compound; symmetry; system; theory; remark; density of states within about 0.4 eV of the Fermi level [states/eV per atom]
NbTa2HfC3; R3m; neutral Nb on the Ta site (Nb_{Ta}) (6-fold site), 28-atom supercell; GGA-PBE; -; 0.416
MoNbSe4; P-6m2; Bi-on-Mo substitution (Bi_{Mo}), site fraction 1/4; GFN1-xTB (tight binding); doubtful: it relaxed to a cell whose proportions differ from the given one's by over 8%; 0.781
Nb8C7N; P-3m1; -; AM05; -; 0.462
NbW2; I4/mmm; neutral W-on-Nb antisite, 27-atom cell; GGA-PBE; -; 0.417
WTaTe4; P-6m2; Sb-on-Te substitution (Sb_{Te}) (next to 3 W), site fraction 1/16; r²SCAN+rVV10; doubtful: the average over energy may be far from the value at the Fermi level itself, and can even change the other way; 0.473
AlGaCu; F-43m; neutral Cu vacancy (V_{Cu}), 24-atom supercell; r²SCAN; -; 0.291
AlCo; R-3m; -; GGA-PBE; doubtful; 0.446
TaMoN2; P-6m2; -; GGA-PBEsol; -; 0.423
FeLiP; P4/nmm; -; GGA-PBEsol; -; 0.501
B2 FeTi; -; Co-on-Fe substitution (Co_{Fe}), 6.25% Co substitution; GGA-PBEsol; -; 0.464
HfZrCN; P4/mmm; neutral N vacancy (V_{N}), 32-atom supercell; GGA-PBE; -; 0.226
MoWTaSi6; Fmm2; -; r²SCAN; doubtful: the average over energy may be far from the value at the Fermi level itself, and can even change the other way; 0.242
Cd3Sc; P63/mmc; neutral Cd on the Sc site (Cd_{Sc}), 24-atom supercell; GGA-PBE; -; 0.560
WNbO4; P-6m2; Sb-on-Nb substitution (Sb_{Nb}), site fraction 1/4; PBE+D3(BJ); -; 0.267
Au3Ag3Li2; P-6m2; Ga-on-Li substitution (Ga_{Li}) (site 2 of 2), 25% Ga substitution; LAK; doubtful: the k-mesh, or the interpolation on it, may be too coarse; 0.305
Al10WNb; P312; Ge-on-Al substitution (Ge_{Al}) (site 2 of 5), site fraction 1/30; r²SCAN; doubtful: the average over energy may be far from the value at the Fermi level itself, and can even change the other way; 0.228
B2 NiAl; -; Zn-on-Al substitution (Zn_{Al}), site fraction 1/16; r²SCAN; -; 0.443
Mo2WNbSe8; P-6m2; neutral W on the Se site (W_{Se}) (site 4 of 4), 36-atom supercell; GFN1-xTB (tight binding); -; 0.442
Zr2CSn MAX phase; -; B-on-C substitution (B_{C}), site fraction 1/8; PW91; -; 0.384
cubic Laves phase Al2Lu; -; Sr-on-Lu substitution (Sr_{Lu}), site fraction 1/8; r²SCAN; -; 0.446
FeSe; -; 2D sheet; GGA-PBE; -; 0.751
ReWO4; -; 2D sheet; GGA-PBEsol; -; 0.383
CrTiP; P-62m; -; rSCAN; -; 0.603
B2 ZnY; Pm-3m; -; rSCAN; -; 0.796
MoVS4; Pmma; -; DFT-LDA; doubtful; 0.448
Mo2W; P-3m1; Zr-on-W substitution (Zr_{W}), site fraction 1/9; GGA-PBEsol; -; 0.576
HfTaC2; P4/mmm; P substituting for C (next to 2 Hf and 4 Ta), 1 in 16; DFT-LDA; -; 0.250
Ti2ZrHfSi4; Pm; -; GGA-PBE; -; 0.380
HfNb2CN2; C2/m; -; r²SCAN+rVV10; -; 0.351
Ni8GeSi7; Cm; -; SCAN; -; 0.273
α-WSi2; -; Mo-on-W substitution (Mo_{W}), site fraction 1/9; GGA-PBE; -; 0.134
C16 NiZr2; I4/mcm; neutral Zr on the Ni site (Zr_{Ni}), 24-atom supercell; GGA-PBE; -; 1.208